{"formula": "ScSH", "sg": "P-6m2", "xc": "DFT-PBEsol", "E_f [eV per atom]": -1.5}
{"formula": "CsNaO₄Os", "sg": "No. 82", "case": "on the lattice of RbNaOsO4", "xc": "DFT-PBEsol", "computed bandgap energy [eV]": 1.2}
{"formula": "Ca₃Cl₃S₂SeTl₃", "sg": "No. 8", "xc": "rVV10", "computed smallest valence-to-conduction band gap at the same k-point [eV]": 2.619}
{"formula": "Mg₃O₄Zn", "sg": "No. 139", "xc": "DFT-r2SCAN", "E_f [eV per atom]": -2.6}